Simulation summary

r2SCAN gives GaInAsN (P3m1) a density of 5.962 g/cm³, a mean distance to the nearest neighbour of 2.236 Å, a lattice constant a of 3.734 Å, a lattice constant c of 18.92 Å and a mean distance from the N site to its 4 nearest neighbours of 2.188 Å.

r2SCAN gives CdHg2MgTe4 (No. 82) a density of 6.219 g/cm³, a mean distance to the nearest neighbour of 2.816 Å, a lattice constant a of 6.535 Å, a lattice constant c of 13.11 Å and a mean distance from the Mg site to its 4 nearest neighbours of 2.799 Å.